{"compound": "LiAlGeSe₄", "space_group": "I4̄", "method": "r2SCAN+rVV10", "shear modulus G [GPa]": 18, "Young's modulus (Y) [GPa]": 46}
{"compound": "Y₄ZnI₅", "space_group": "C2/m", "method": "r2SCAN+rVV10", "magnetic moment [μB per atom]": 0.00}
{"compound": "defect chalcopyrite CdIn2Te4", "space_group": "I-4", "system": "(103) surface", "method": "r2SCAN+rVV10", "surface formation energy [J m-2]": 0.51}
{"compound": "Si₃₁O₆₀(AsO₄)", "space_group": "C2", "method": "HSE06 hybrid DFT", "calculated band gap [eV]": 2.53}
{"compound": "ZnBeS2", "space_group": "I-42d", "method": "r2SCAN meta-GGA", "formation energy from the elements [eV/atom]": -1.09}
{"compound": "BiSc₃Te₂", "space_group": "C2/m", "method": "r2SCAN+rVV10", "cell volume per atom [Å³/atom]": 25.7}
{"compound": "MgTa₃Os₄", "space_group": "I4/mmm", "system": "(0 0 1)-oriented surface", "method": "r2SCAN meta-GGA", "workfunction [eV]": 3.45}
{"compound": "1T-TiSe₂", "system": "(0001)-oriented surface", "method": "RPA, on RPBE's structures", "ΔE_ads of OH at the RPA level [eV]": 1.92}
{"compound": "2H-GdI₂", "method": "r2SCAN+rVV10", "exfoliation energy [meV/Å^2]": 14.3}
{"compound": "6H hexagonal perovskite RbMgCl₃", "method": "evGW0 from r2SCAN", "smallest direct gap from eigenvalue self-consistent GW0 [eV]": 8.64}
{"compound": "Ba₁₂La₇TmTi₈Nb₈O₆₀", "space_group": "P3m1", "method": "r2SCAN meta-GGA", "formation energy from the elements [eV/atom]": -3.37}
{"compound": "Ni₅Zn₂Sb", "space_group": "I4/mmm", "method": "r2SCAN meta-GGA", "bulk elastic modulus [GPa]": 177}